First-principles data

VCl2I (Cmcm, orthorhombic) by PBEsol+DMFT → largest lasting moment of a d shell in the paramagnet 2.015 μB, largest instantaneous moment of a d shell 2.335 μB
strontium palladium phosphide (Sr2Pd4P3) (I-4m2, tetragonal), (100) surface, 6.3 Å film by r2SCAN → mean distance to the nearest neighbour 2.527 Å, distance between the film's outermost nuclei 4.848 Å, shortest distance between two atoms 2.267 Å